First-principles data

Calculations on a slab cut parallel to the (110) plane of Pt$_{3}$Pd$_{2}$ (approx. thickness: 8 Å, orientation: {100} (parent cubic basis), substitution: Au for outermost Pd) with LDA yield a vacuum work function of 5.87 eV.

With BEEF-vdW, we obtain for a Se substitutional on S (SeS) (next to 2 Mn and 1 Ta) in a sheet of TaMn$_{2}$S$_{6}$ (1 in every 18 substituted) (remark: doubtful: the result may have an error that comes from the set-up or the analysis) a vacuum work function of 5.73 eV.

Calculations on Ca$_{3}$Pt$_{4}$Ga$_{2}$(010) (C2/m, No. 12) (8.5 Å thick) with HSE06 yield a vacuum work function of 3.69 eV.

With PBEsol, we obtain for the (100) surface of TiAl3N4 (I4/mmm) (8.2 Å film) a vacuum work function of 2.33 eV.

Calculations on the (110) surface of RuH (Fm-3m) (7.0 Å film) with r2SCAN+SOC yield a vacuum work function of 4.32 eV.

With HSE06, we obtain for a slab cut parallel to the (110) plane of Ta$_{5}$W$_{4}$Ru (~9 Å thick) a vacuum work function of 4.84 eV.

Calculations on a slab cut parallel to the (100) plane of BaAu$_{3}$Ge (approximately 12 Å thick, indexed in the unit cell of the ordered structure) with HSE06 yield a vacuum work function of 3.76 eV.

With r2SCAN, we obtain for ScCoNiGe$_{2}$(100) (I$\bar{4}$m2, No. 119) (3.8 Å thick) (remark: doubtful) a vacuum work function of 4.45 eV.

Calculations on the (001) surface of ZrGe (Pnma) (10.7 Å film) with HSEsol yield a vacuum work function of 3.81 eV.

With PBEsol, we obtain for the (100) surface of BaAu2Sn2 (P4/nmm) (9.5 Å film) a vacuum work function of 3.79 eV.

Calculations on Au$_{3}$In$_{2}$Sn(010) (P2$_{1}$/m, No. 11) (3.8 Å thick) with HSE03 yield a vacuum work function of 4.18 eV.

With LDA, we obtain for a slab cut parallel to the (001) plane of TiCoGa$_{2}$ (~9 Å thick, indexed on the ordered crystal's axes, outermost Ga replaced by Al) a vacuum work function of 3.99 eV.